r2SCAN+D4 run on SbOF3 in P-1, #2 finished: average volume per atom = 13.9 Å³/atom
r2SCAN run on Ba2FeSbO6 in Fm-3m, #225 finished: heat of formation = -2.36 eV atom⁻¹
HSE06 run on K3Lu(O2)3 in R32, #155 finished: total magnetic moment per atom = 0.00 Bohr magnetons per atom
r2SCAN run on calcium tin nitride CaSnN2 in R-3m, #166 finished: average volume per atom = 13.1 Å³/atom
r2SCAN+rVV10 run on lithium niobium vanadium fluoride LiNbVF6 in P42nm, #102 finished: crystallographic density Dx = 4.28 g/cm³, energy relative to competing phases = 99 meV per atom, cohesive energy per atom = 5.14 eV atom⁻¹
r2SCAN run on barium palladium phosphide BaPd2P2 in I4/mmm, #139 finished: total magnetic moment per atom = 0.00 Bohr magnetons per atom
r2SCAN run on Sr2TaN3 in Cmc21 finished: crystallographic density Dx = 5.86 g/cm³, cohesive energy per atom = 5.68 eV atom⁻¹
r2SCAN run on cubic K2TeCl6 in Fm-3m, #225 finished: crystallographic density Dx = 2.64 g/cm³, energy relative to competing phases = 18 meV per atom, cohesive energy per atom = 2.75 eV atom⁻¹ [lab value: K2TeCl6 (phase not stated): density 2.645 g/cm³]